Simulation summary

According to OFR2, CuAgHgSnTe4 (No. 5) has an E_mix (ref. Cu2HgSnTe4 and Ag2HgSnTe4, both I-42m) of -2.597 meV per atom.